DFT-PBEsol predicts that NbCrPt6 (P4/mmm) has a N(E) within ~0.2 eV of EF of 0.798 states/eV per atom, a spin polarization around the Fermi energy of 63.03 %, a largest local magnetic moment (spin contribution) of 3.126 Bohr magnetons, a magnetocrystalline anisotropy constant K (K > 0 for an easy axis) of 1.749 MJ/m³ and an orbital magnetic moment μL of the most magnetic species of 0.116 Bohr magnetons.
AM05 predicts that LiY2Cu2 (P4/mbm) (at 8 GPa) (remark: doubtful) has a N(E) within ~0.2 eV of EF of 0.739 states/eV per atom.
DFT-PBEsol gives CrB-type VB (No. 63) (-0.75% uniaxial deformation along [100]) a N(E) within ~0.2 eV of EF of 0.307 states/eV per atom, a Fermi-surface average of vF of 4.070 10⁵ m/s, a strain energy Es of 0.782 meV/atom and a uniaxial stress σ (positive in tension) of -3.538 GPa.
DFT-PBEsol predicts that V5Ge (Cmmm) (+1.5% biaxial strain in the (100) plane, other dimensions held) has a N(E) within ~0.2 eV of EF of 0.957 states/eV per atom, a strain energy Es of 7.520 meV/atom and an average in-plane stress (σxx + σyy)/2 (tensile > 0) of 6.103 GPa.
LAK gives trigonal Mo3NbCN3 (No. 156) (+1.6% (0001) biaxial strain) a N(E) within ~0.2 eV of EF of 0.322 states/eV per atom.
DFT-PBEsol predicts that orthorhombic In2Te (No. 42) ([100]–[010] shear strain: +1.8%) has a N(E) within ~0.2 eV of EF of 0.375 states/eV per atom, a Fermi-surface average of vF of 7.722 10⁵ m/s, a strain energy Es of 0.850 meV/atom and a shear stress of 0.509 GPa.
DFT-r2SCAN predicts that rhombohedral ZrHf2N2 (No. 160) (pressurized to 5 GPa) has a N(E) within ~0.2 eV of EF of 0.300 states/eV per atom.
r²SCAN+rVV10 gives rhombohedral Sn2CdHg2S5 (No. 160) a N(E) within ~0.2 eV of EF of 0.176 states/eV per atom.